{"compound": "low-density non-crystalline InGaZnO4 (mass density 4.75 g/cm³)", "system": "O atom (bonded to 2 In and 1 Zn; 3.11 Å from the defect) at an O vacancy (charge 0; the missing O was bonded to 2 In and 1 Ga; nearest metals In at 1.7 Å, Ga at 1.7 Å, In at 1.8 Å, Zn at 3.4 Å and In at 3.8 Å)", "method": "LAK on r²SCAN geometries", "remark": "such values missed their lab check; a learned potential made the glass; the sign means little, as η is near 1", "¹⁷O quadrupole coupling C_Q (eQV_zz/h) [MHz]": 3.90}